## Cu [Fm-3m], free-standing (110) slab, 0.76 nm thick,, 6 atomic layers, 300 K, current along [1-10]
PBEsol on rescaled r2SCAN geometries results
remark: not checked against measurements
G_ball/W (ΔE_F = -0.2 eV): 12.4 G₀/nm
G_ball/W (ΔE_F = -0.1 eV): 12.8 G₀/nm
G_ball/W (ΔE_F = +0.1 eV): 13.3 G₀/nm
G_ball/W (ΔE_F = +0.2 eV): 12.7 G₀/nm